First-principles data

Compound & Space group & Case & Method & Result \\
\hline
trigonal Hf$_2$TiC$_2$N & P3m1, #156 & - & DFT-PBEsol & density 10.88 g/cm³; mean distance to the nearest neighbour 2.218 Å; lattice constant a 3.174 Å; lattice constant c 7.742 Å; mean distance from the Ti site to its 6 nearest neighbours 2.192 Å \\
Sc2GaN3 & I4/mmm & on the lattice of Sc2AlN3 & DFT-r2SCAN & theoretical smallest direct gap 0.848 eV \\